Calculated properties

According to r2SCAN+U+rVV10, NiNaCl4 (#2) has a nearest neighbours (Ni–Cl) of 2.24 Å and a nearest neighbours (Na–Cl) of 2.73 Å.
According to r2SCAN+rVV10, Bi2RhY (#129) has an electrons per atom (filled shells, Y 4d) of 2.1, a band centre from the Fermi level (filled shells, Y 4d) of -2.66 eV, an electrons per atom (filled shells, Rh 4d) of 8.5, a band centre from the Fermi level (filled shells, Rh 4d) of -2.66 eV, an electrons per atom (filled shells, Bi 6s) of 1.7 and a band centre from the Fermi level (filled shells, Bi 6s) of -11.34 eV.
According to r²SCAN, Ni4TiZr2As4 (#6) has a shear modulus of 67.7 GPa, a Young's modulus of 176 GPa, a Poisson ratio of 0.30, a density of 7.38 g/cm³, a hydrostatic bulk modulus of 144 GPa and a universal anisotropy index of 0.09.
According to r²SCAN, Au4Mg2Ca (#71) has an electrons per atom (filled shells, Au 5d) of 9.8 and a band centre from the Fermi level (filled shells, Au 5d) of -4.75 eV.
According to HSE, Mn6Cu4Sr8O15S4 (#12) has a calculated band gap of 0.00 eV.
At the r²SCAN level, RuCo2Zr3 (#65) shows a reflectance (450 nm) of 51 %, a reflectance (550 nm) of 49 %, a reflectance (633 nm) of 48 % and a reflectance (650 nm) of 48 %.
According to r2SCAN shifted to the HSE06 gap with spin–orbit coupling, NaSrI3 (P-6) has an onset of direct absorption at 1 per μm of 4.55 eV, a calculated onset above band gap of 0.37 eV, an onset of direct absorption at 10 per μm of 4.69 eV, a direct absorption at 589 nm of 0.00 per μm and an efficiency of an ideal solar cell 0.5 μm thick by direct absorption of 0.0 %.
At the r²SCAN level, TiPu2Tl3S6 (#12) shows a net magnetic moment of 0.92 μB/atom.